crystal, symmetry, theory, result
CsLiNpSe3, Cmcm, r²SCAN+rVV10 shifted to the HSE06 gap, refractive index at 589 nm (along a) 2.80; refractive index at 589 nm (along b) 2.31; refractive index at 589 nm (along c) 2.69
CsRbPdH2, R3m, r²SCAN+rVV10, mean Bader charge (Cs) 0.72 e; mean Bader charge (Rb) 0.78 e; mean Bader charge (Pd) -0.55 e; mean Bader charge (H) -0.47 e